formula	method	remark	refractive index at 633 nm
amorphous Sn65Zn25Ga10 oxide	r²SCAN with HSE06's shift	a learned potential made the glass	2.066
amorphous InSnZnGeOx (In:Sn:Zn:Ge = 61:17:14:8)	r²SCAN with HSE06's shift	a learned potential made the glass	2.107
amorphous SnGeInOx (Sn:Ge:In = 68:19:13)	r²SCAN with HSE06's shift	a learned potential made the glass	2.035
amorphous Ga40Sn33In27 oxide	r²SCAN with HSE06's shift	a learned potential made the glass	2.018
amorphous Zn-In-Sn-O (cation ratio Zn:In:Sn = 47:40:13)	r²SCAN with HSE06's shift	a learned potential made the glass	2.142
amorphous AlSiLaOx (Al:Si:La = 59:30:11)	r²SCAN with HSE06's shift	a learned potential made the glass	1.670
amorphous indium zinc silicon oxide (Zn/(In+Zn+Si) = 0.13, Si/(In+Zn+Si) = 0.05)	r²SCAN with HSE06's shift	a learned potential made the glass	2.108
amorphous In58Ge23Mg13Al6 oxide	r²SCAN with HSE06's shift	a learned potential made the glass	1.959
amorphous In-Ga-Sn-O (cation ratio In:Ga:Sn = 41:39:20)	r²SCAN with HSE06's shift	a learned potential made the glass	2.030
amorphous Si3C2 (2.342 g/cc)	r²SCAN with HSE06's shift	a learned potential made the glass; this method failed a lab check: refractive index	2.929
amorphous LaSiOx (La:Si = 50:50)	r²SCAN with HSE06's shift	a learned potential made the glass	1.819
amorphous Si0.727B0.273:H (45 at.% H, 1.785 g/cc)	r²SCAN with HSE06's shift	a learned potential made the glass; this method failed a lab check: refractive index	3.059
amorphous Sn70Zn30 oxide	r²SCAN with HSE06's shift	a learned potential made the glass	2.075
amorphous Si:H (9 at.% H, 2.249 g/cc)	r²SCAN with HSE06's shift	a learned potential made the glass; this method failed a lab check: refractive index	4.126
amorphous ZnSnSiOx (Zn:Sn:Si = 57:25:18)	r²SCAN with HSE06's shift	a learned potential made the glass	1.915
amorphous In-Sn-Ga-O (cation ratio In:Sn:Ga = 52:33:15)	r²SCAN with HSE06's shift	a learned potential made the glass	2.092
amorphous In59Zn22Si19 oxide	r²SCAN with HSE06's shift	a learned potential made the glass	1.980
amorphous InGeSnOx (In:Ge:Sn = 45:30:25)	r²SCAN with HSE06's shift	a learned potential made the glass	2.014
amorphous InZnHfOx (In:Zn:Hf = 38:34:28)	r²SCAN with HSE06's shift	a learned potential made the glass	2.060
amorphous GaZnGeOx (Ga:Zn:Ge = 38:34:28)	r²SCAN with HSE06's shift	a learned potential made the glass	1.857
amorphous indium gallium aluminum oxide (In0.8Ga0.11Al0.09O1.5)	r²SCAN with HSE06's shift	a learned potential made the glass	2.074
amorphous Si37N34H29 at 2.327 g/cm³	r²SCAN with HSE06's shift	a learned potential made the glass; this method failed a lab check: refractive index	2.069
amorphous gallium zinc oxide (Zn/(Ga+Zn) = 0.05)	r²SCAN with HSE06's shift	a learned potential made the glass	1.897
amorphous In-Zn-Sn-O (cation ratio In:Zn:Sn = 40:39:21)	r²SCAN with HSE06's shift	a learned potential made the glass	2.125
amorphous In37Ga32Zn31 oxide	r²SCAN with HSE06's shift	a learned potential made the glass	2.050
amorphous ZnSiWOx (Zn:Si:W = 66:26:8)	r²SCAN with HSE06's shift	a learned potential made the glass	1.798
amorphous AlMgLaOx (Al:Mg:La = 70:24:6)	r²SCAN with HSE06's shift	a learned potential made the glass	1.697
amorphous (In0.63Ga0.37)2O3	r²SCAN with HSE06's shift	a learned potential made the glass	2.069
amorphous Sn45In38Zn17 oxide	r²SCAN with HSE06's shift	a learned potential made the glass	2.093
amorphous Si0.296C0.704:H (46 at.% H, 1.887 g/cc)	r²SCAN with HSE06's shift	a learned potential made the glass; this method failed a lab check: refractive index	2.022
amorphous In-Zn-Sn-O (cation ratio In:Zn:Sn = 67:21:12)	r²SCAN with HSE06's shift	a learned potential made the glass	2.148
amorphous Si0.865N0.135:H (48 at.% H, 2.091 g/cc)	r²SCAN with HSE06's shift	a learned potential made the glass; this method failed a lab check: refractive index	2.980